Computed values

We ran OFR2 on a neutral Pt vacancy in Sc3Pt2Au (space group P4/mmm) (supercell size: 24 atoms, reference: pure elements) (remark: doubtful: it includes the strain energy of another functional's geometry) and found that its formation energy is 2.62 eV.
When a neutral vanadium-on-Cr antisite defect in VCr4Al (space group F-43m) (supercell size: 24 atoms, reference: pure elements) is calculated with LDA, the formation energy is 0.04 eV.
We ran GGA-PBEsol on a neutral As vacancy in CuAu-I-type GaAs0.5Sb0.5 (supercell size: 32 atoms, reference: pure elements) and found that its formation energy is 3.06 eV.
We ran HSE on a neutral N vacancy (site 3 of 4) in Mg3GeSi4N8 (space group C2) (supercell size: 32 atoms, reference: pure elements) (remark: doubtful: it includes the strain energy of another functional's geometry) and found that its formation energy is 4.11 eV.